[PBEsol+DMFT] CrPt14Rh (P4/mmm, tetragonal): largest lasting magnetic moment of any d shell in the paramagnetic regime = 3.320 μ_B, maximum short-time (τ = 0) d-shell moment = 3.603 μ_B
[PBEsol+DMFT] Al6Co5Pt (Cmmm, orthorhombic): largest lasting magnetic moment of any d shell in the paramagnetic regime = 0.314 μ_B, maximum short-time (τ = 0) d-shell moment = 1.348 μ_B, quasiparticle mass enhancement 1/Z = 1.577
[PBEsol+DMFT] CrSnTe8V3 (R3m, rhombohedral), neutral vacant tellurium site (next to 1 Sn and 3 V), 26-atom cell: largest lasting magnetic moment of any d shell in the paramagnetic regime = 3.506 μ_B, maximum short-time (τ = 0) d-shell moment = 3.697 μ_B
[PBEsol+DMFT] KO8S2V (C2/m, monoclinic): largest lasting magnetic moment of any d shell in the paramagnetic regime = 1.970 μ_B, maximum short-time (τ = 0) d-shell moment = 2.150 μ_B
[PBEsol+DMFT] KNaO6Ru2 (C2/c, monoclinic), (001)-oriented surface, 13.7 Å film (remark: not the ground state): largest lasting magnetic moment of any d shell in the paramagnetic regime = 0.714 μ_B, maximum short-time (τ = 0) d-shell moment = 1.586 μ_B
[PBEsol+DMFT] ThCr2Si2-type ErFe2Ge2, (100)-oriented surface, 3.9 Å film: largest lasting magnetic moment of any d shell in the paramagnetic regime = 1.332 μ_B, maximum short-time (τ = 0) d-shell moment = 2.115 μ_B, quasiparticle mass enhancement 1/Z = 3.045
[PBEsol+DMFT] iron (P6/mmm, hexagonal), (10-10)-oriented surface, 4.5 Å film: largest lasting magnetic moment of any d shell in the paramagnetic regime = 2.277 μ_B, maximum short-time (τ = 0) d-shell moment = 2.618 μ_B
[PBEsol+DMFT] Cu2OTi4 (Fd-3m, cubic), substitutional zinc on the copper site, 1 in 8: largest lasting magnetic moment of any d shell in the paramagnetic regime = 0.459 μ_B, maximum short-time (τ = 0) d-shell moment = 1.696 μ_B
[PBEsol+DMFT] CaGe2Rh2 (I4/mmm, tetragonal), (100)-oriented surface, 6.2 Å film: largest lasting magnetic moment of any d shell in the paramagnetic regime = 0.059 μ_B, maximum short-time (τ = 0) d-shell moment = 1.158 μ_B, quasiparticle mass enhancement 1/Z = 1.061
[PBEsol+DMFT] Ni2H (P-3m1), (10-10) surface, 10.9 Å film: largest lasting magnetic moment of any d shell in the paramagnetic regime = 0.614 μ_B, maximum short-time (τ = 0) d-shell moment = 1.027 μ_B, quasiparticle mass enhancement 1/Z = 2.392
[PBEsol+DMFT] Mg2Rh2Sr (P4/mbm, tetragonal): largest lasting magnetic moment of any d shell in the paramagnetic regime = 0.029 μ_B, maximum short-time (τ = 0) d-shell moment = 0.927 μ_B, quasiparticle mass enhancement 1/Z = 1.069
[PBEsol+DMFT] Al4FeLa2Ni2Ru (P-4m2, tetragonal): largest lasting magnetic moment of any d shell in the paramagnetic regime = 1.485 μ_B, maximum short-time (τ = 0) d-shell moment = 2.149 μ_B, quasiparticle mass enhancement 1/Z = 1.889